First-principles data

| compound | symmetry | system | method | ⁶⁹Ga quadrupole coupling constant [MHz] | EFG asymmetry parameter η | N↑ − N↓ in the atom's Voronoi cell [electrons] | integrated s spin density inside the atomic PAW sphere [electrons] | p-orbital spin population in the atom's PAW sphere [electrons] | d-orbital spin population in the atom's PAW sphere [electrons] |
|---|---|---|---|---|---|---|---|---|---|
| wurtzite gallium nitride | P6_3mc | substitutional Re on the Ga site, charge +2, spin 1, about C3v symmetry, nucleus: Ga with 4 N at 1.93 to 2.03 Å, 3.27 Å from the atom with the most spin, mean of 3 alike | HSE | 26.6 | 0.01 | 0.013 | 0.003 | 0.009 | 0.003 |